DFT results

diamond cubic Si, nearest-neighbor N<sub>i</sub>–Bi<sub>Si</sub> pair, charge +1, spin 1/2, about Cs symmetry, nucleus: Bi with 4 Si at 2.64 to 2.77 Å, part of the defect, 3.38 Å from the atom with the most spin by DD-PBE0 on HSE06 geometries (remark: sensitive to the k-mesh; the isotropic part lacks core polarization) => ²⁰⁹Bi isotropic hyperfine parameter a 3327 MHz, b for ²⁰⁹Bi (A∥ = a + 2b) 51.8 MHz